DFT results

K2NaBi (F-43m)
functional: GGA-PBEsol
remark: without LO-TO splitting
top zone-centre optical mode: 124 cm^-1

SrMgAl4 (P6/mmm), uniaxial strain ∥ [11-20]: -1%
functional: HISS
cell volume per atom: 22.2 A^3/atom

BeZn2PbTe4 (P-42m)
functional: r²SCAN
formation energy from the elements: -0.33 eV atom⁻¹

Au2In3Ag (P-4m2)
functional: GGA-PBEsol
ρ0λ along c: 11.71 10⁻¹⁶ Ω m²

Sr2YAgTe4 (P2/m)
functional: optB88-vdW
cell volume per atom: 33.5 A^3/atom

RhIr2Al3 (P4/mmm), on the lattice of RhNi2Al3
functional: GGA-PBEsol
D(E) averaged from about 0.2 eV below to about 0.2 eV above EF: 0.190 states/eV per atom
free-carrier plasma energy averaged over all directions: 4.389 eV
intraband plasma energy for polarisation parallel to the basal plane: 4.378 eV
Drude plasma energy ħω_p along the c axis: 4.410 eV
ρ0λ averaged over transport directions: 20.98 10⁻¹⁶ Ω m²
(ρλ)_ab: 19.90 10⁻¹⁶ Ω m²

SrCa3Ag (Pm-3m)
functional: GGA-PBEsol
cell volume per atom: 39.5 A^3/atom

MoGeSi (Fdd2)
functional: PET-OMAD-S (machine-learned potential)
bulk modulus: 187 GPa